DFT results

formula & space group & method & result \\
\hline
Rb3BiO3 & P213 & HSE06 hybrid DFT & calculated band gap 4.31 eV \\
EuAg$_2$Zn$_3$ & P6/mmm, hexagonal & r2SCAN meta-GGA & plasma frequency 5.71 eV; rms Fermi velocity 6.67 ×10⁵ m/s; resistivity times mean free path 11.4 ×10⁻¹⁶ Ω m²; lowest plasma frequency 5.41 eV; highest plasma frequency 6.27 eV; resistivity times mean free path along best axis 9.88 ×10⁻¹⁶ Ω m² \\
HfTa$_2$Ga$_4$ & I4/mmm, tetragonal & r2SCAN meta-GGA & permittivity at 633 nm (ε1) 3.0; permittivity at 633 nm (ε2) 21 \\
CsK$_2$CaBr$_5$ & Immm, orthorhombic & r2SCAN+rVV10 & formation energy -2.10 eV/atom \\
Rb2KPbCl6 & P21/c & r2SCAN+rVV10 & nearest neighbours (Pb–Cl) 2.69 Å; nearest neighbours (K–Cl) 3.00 Å; nearest neighbours (Rb–Cl) 3.25 Å \\
Tl$_2$RhBr$_6$ & Fm-3m, cubic & r2SCAN+rVV10 & permittivity at 633 nm (ε1) 7.1; permittivity at 633 nm (ε2) 0.84 \\
Li$_3$BaFeN$_3$ & R-3, rhombohedral & r2SCAN meta-GGA & electron density of states mass 9.6 m_e; effective density of conduction states at 300 K 7.5e+20 per cm³; distance to the next conduction band of its spin 0.00 eV; hole mass 5.4 m_e; hole density of states mass 6.8 m_e; effective density of valence states at 300 K 4.4e+20 per cm³ \\
La$_3$NiAg & C2/m, monoclinic & r2SCAN meta-GGA & permittivity at 633 nm (ε1) -7.3; permittivity at 633 nm (ε2) 20 \\